Calculated properties

[DFT (r2SCAN)] TiGe3Te8 [P2]: ρ_calc = 5.932 g/cc, ⟨dNN⟩ = 2.812 Å, lattice parameter a = 5.969 Å, lattice constant b = 7.847 Å, cell length c = 7.693 Å, cell angle beta (conventional cell) = 91.95 deg
[DFT (PBEsol)] orthorhombic Y2Ni4Ge2SbAs [Amm2]: ρ_calc = 7.623 g/cc, ⟨dNN⟩ = 2.483 Å, lattice parameter a = 5.789 Å, lattice constant b = 5.796 Å, cell length c = 9.796 Å, mean nearest-neighbour (NN) distance of arsenic for a coordination number of 5 = 2.346 Å